First-principles data

Ti$_{10}$CoSnSb$_{4}$ (I422) was studied in r²SCAN, where its product of resistivity and electron mean free path along the least favourable axis equals 38.1 ×10⁻¹⁶ Ω m² and its spin polarization P of the electric current equals 10 %.

Within r2SCAN+rVV10, K$_{2}$TeCl$_{4}$ (I4/mmm) is found to have a centroid of the occupied Cl 3p PDOS (E$_{VBM}$ = 0) of -3.08 eV.

Within r²SCAN, MgCoAl5 (P4/mmm) is found to have a real part of the dielectric function at 633 nm of -10 and an imaginary relative permittivity (2nk) at 633 nm of 35.

Cs$_{3}$Y$_{2}$ThS$_{6}$ (C2/m) was studied in r2SCAN+rVV10, where its principal EFG component V$_{zz}$ at the Y site equals 1.89 ×10²¹ V/m², its (V$_{xx}$ − V$_{yy}$)/V$_{zz}$ at the Y site equals 0.02, its principal EFG component V$_{zz}$ at the Th site equals 14.8 ×10²¹ V/m², its (V$_{xx}$ − V$_{yy}$)/V$_{zz}$ at the Th site equals 0.01, its Th quadrupolar coupling constant C$_{Q}$ (absolute value) equals 1114 MHz and its highest ν$_{NQR}$(Th) equals 334 MHz.

Within r²SCAN, LaGaAl$_{2}$ (Amm2) is found to have a rigidity modulus of 43.8 GPa, an elastic modulus of 108 GPa, a Poisson coefficient of 0.23, a calculated density of 4.93 g/cm³, an inverse volume compressibility of 66.1 GPa and a universal anisotropy of 0.82.

Within r²SCAN, Na$_{2}$Ce$_{2}$CrS$_{6}$ (C2/m) is found to have a Ce local moment of 0.59 μB and a Cr local moment of 2.80 μB.

LTO La$_{2}$CuO$_{4}$ was studied in r2SCAN+U, where its mean atoms-in-molecules (AIM) charge on La equals 2.11 e, its mean atoms-in-molecules (AIM) charge on Cu equals 1.15 e and its mean atoms-in-molecules (AIM) charge on O equals -1.34 e.

Bi$_{2}$Pd$_{3}$O$_{8}$ (C2/m) was studied in r²SCAN, where its atomic volume equals 13.8 Å3/atom.

Within r²SCAN, Al$_{8}$C$_{3}$N$_{4}$ (R$\bar{3}$m) is found to have a free-carrier plasma energy without interband screening of 1.79 eV, a lowest principal unscreened plasma frequency of 0.05 eV, a lowest volume plasmon energy E$_{p}$ of 1.10 eV, a width Δ(ħω) of the transparency band above the plasmon of 3.46 eV, an α$_{s}$ (opaque sample) of 80 % and a visible light transmittance of a 10 nm film of 91 %.

Rh$_{3}$PdSb$_{2}$ (Pmc2$_{1}$) was studied in r²SCAN, where its calculated VBM–CBM gap equals 0.00 eV.

Within r2SCAN+rVV10, Ca$_{2}$InBi$_{2}$ (P6$_{3}$/mmc) is found to have a centroid of the occupied Bi 6p PDOS (E$_{F}$ = 0) of -2.16 eV.

Within r²SCAN, Cs$_{2}$Zr(IO$_{3}$)$_{6}$ (R$\bar{3}$) is found to have a Zr quadrupolar coupling constant C$_{Q}$ (absolute value) of 1.47 MHz, a highest ν$_{NQR}$(Zr) of 0.440 MHz, a principal EFG component V$_{zz}$ at the I site of -57.1 ×10²¹ V/m², a (V$_{xx}$ − V$_{yy}$)/V$_{zz}$ at the I site of 0.39, an I quadrupolar coupling constant C$_{Q}$ (absolute value) of 949 MHz and a highest ν$_{NQR}$(I) of 277 MHz.